DFT results

According to transition-state theory on rev-vdW-DF2//r2SCAN+rVV10 (no better than guessing on published processes), the initial uptake of RuO4 after the inhibitor 1,2,4-triazole (100 Pa; a layer with a one-molecule gap in each cell wherever it stays) on clean TiN(100) vs. amorphous Si₃N₄ (4.3 NH₂/nm², 4.3 NH/nm²) (precursor supplied at 10 Pa) (remark: this method missed its lab check on sticking probabilities; first steps on ideal surfaces, not a film's selectivity; one patch of a glass that a learned potential made; the limits are for a further step that takes 1 s or no time; the slab has a lower form; this approach missed its lab check on selectivity; uptake on TiN(100) may be too high) has a lower limit of lg(r_TiN(100)/r_Si₃N₄) at 350 °C of 7.8 and an upper-bound log10 uptake-rate ratio TiN(100)/Si₃N₄ at 350 °C of 10.1.